{"compound": "rhombohedral BiFeO3", "space_group": "R3c", "system": "+2% biaxial strain in the (11-20) plane", "method": "HSE06 hybrid DFT", "average electron effective mass [m0]": 2.39}
{"compound": "tetragonal Ti2Nb3Ru5", "space_group": "P4/mmm", "method": "TM", "N(E) within ~0.2 eV of EF [states/eV per atom]": 0.916}
{"compound": "monoclinic BaWAs3", "space_group": "C2/m", "method": "r2SCAN meta-GGA", "cell parameter a [Å]": 17.09, "b-axis lattice constant [Å]": 4.596, "c-axis length [Å]": 7.472, "ρ [g/cm³]": 6.245, "⟨dNN⟩ [Å]": 2.603, "angle between the a and c axes of the conventional cell [degrees]": 98.42}
{"compound": "tetragonal MoRh", "space_group": "P4/mmm", "system": "(001) biaxial strain, ε = -2.4%", "method": "OFR2", "N(E) within ~0.2 eV of EF [states/eV per atom]": 0.553, "average electron speed at the Fermi level [10⁵ m/s]": 7.185, "energy relative to the unstrained structure [meV per atom]": 27.88, "average of the two in-plane principal stresses (tension taken as positive) [GPa]": -13.12}